Calculations on KInCl<sub>3</sub> (R3) (biaxial ε<sub>∥</sub> = -1%, (0001) plane) with PET-OMAD-S (machine-learned potential) yield a strain energy of 0.423 meV/atom and a mean in-plane stress σ<sub>∥</sub> (positive = tensile) of -0.192 GPa.
Calculations on BeZnSeTe (Pmm2) (uniaxial [001] strain of +2.4%) with r2SCAN meta-GGA yield a strain energy of 2.709 meV/atom and a uniaxial normal stress (compression negative) of 1.655 GPa.
Calculations on AuBiS<sub>2</sub> (R-3m) (biaxial ε<sub>∥</sub> = +0.75%, (0001) plane) with WC yield a strain energy of 0.435 meV/atom and a mean in-plane stress σ<sub>∥</sub> (positive = tensile) of 0.315 GPa.
With r2SCAN+D3(BJ), we obtain for CaLaPd<sub>2</sub>As<sub>2</sub> (P-3m1) (uniaxial [11-20] strain of +3.6%) (remark: doubtful) a strain energy of 8.552 meV/atom.
With PET-MAD-S 1.6 (machine-learned potential), we obtain for Cu<sub>2</sub>Al<sub>3</sub> (P-3m1) (uniaxial [11-20] strain of +1%) a strain energy of 0.600 meV/atom and a uniaxial normal stress (compression negative) of 1.382 GPa.
Calculations on NbAsP (C2/m) (+1.2% shear strain between [001] and [010]) with HSE06 hybrid DFT yield a strain energy of 0.888 meV/atom and a τ of 1.416 GPa.
Calculations on In<sub>2</sub>AlNAs<sub>2</sub> (I-4m2) (biaxial ε<sub>∥</sub> = +1%, (001) plane) with PET-OMat-S (machine-learned potential) yield a strain energy of 1.425 meV/atom and a mean in-plane stress σ<sub>∥</sub> (positive = tensile) of 0.974 GPa.
Calculations on Cs<sub>2</sub>OsO<sub>2</sub>F<sub>4</sub> (C2/m) (uniaxial [001] strain of -1.2%) with r2SCAN meta-GGA yield a strain energy of 0.200 meV/atom and a uniaxial normal stress (compression negative) of -0.290 GPa.
Calculations on Bi<sub>2</sub>S<sub>3</sub> (R-3c) (uniaxial [0001] strain of +0.8%) with rSCAN yield a strain energy of 0.152 meV/atom and a uniaxial normal stress (compression negative) of 0.238 GPa.
With SevenNet-0 (machine-learned potential), we obtain for NaRhS<sub>2</sub> (P-3m1) (uniaxial [11-20] strain of +2%) a strain energy of 1.620 meV/atom and a uniaxial normal stress (compression negative) of 1.435 GPa.
With GGA-PBEsol, we obtain for ordered Mg<sub>0.25</sub>Zn<sub>0.75</sub>Se<sub>0.75</sub>Te<sub>0.25</sub> (Amm2) (biaxial ε<sub>∥</sub> = +3%, (001) plane) a strain energy of 8.238 meV/atom and a mean in-plane stress σ<sub>∥</sub> (positive = tensile) of 1.734 GPa.
With PET-OMat-S (machine-learned potential), we obtain for Zn7S3Te4 (Imm2) (+1.5% shear strain between [001] and [100]) a strain energy of 0.599 meV/atom and a τ of 0.506 GPa.